{"compound": "BHCl₂ adsorbed on the Ru(0001) surface", "method": "rev-vdW-DF2", "change in zero-point energy upon adsorption [eV]": -0.02, "net Bader charge of the adsorbate [e]": -0.43, "ΔΦ_ads at an area of 1.02 nm² per adsorbate [eV]": -0.28, "highest-frequency harmonic mode of the adsorbate [cm-1]": 1686}
{"compound": "HfZrO4", "space_group": "Cmmm", "system": "interstitial Zn, in the growth that favours it most, with chemical potentials relative to the elements of 0 eV for Zn", "method": "r2SCAN with HSE06 band edges + a polaron self-interaction correction", "remark": "a lower state may be missing; not checked against measurements", "formation energy at the VBM for charge state +1 [eV]": -0.03}
{"compound": "MoHCp adsorbed on Mo(111)", "method": "r2SCAN+rVV10//rev-vdW-DF2", "remark": "the same calculation in rev-vdW-DF2 missed its lab check", "formation energy (reference species: Mo(s), CH₄(g), H₂(g)) [eV]": 3.27}
{"compound": "polar orthorhombic (Pca21) HfO2 with Gd on 6.25% of the cation sites and compensating vacancies on 1.56% of the O sites", "system": "(001) film at +1% biaxial strain, one quasi-random Hf30Gd2O63 cell, single domain, axis 1 the long one and 3 along the polarization as counted from fluorite", "method": "PBEsol", "remark": "not checked against measurements", "d33,f (clamped film, out-of-plane) [pm/V]": -4.54}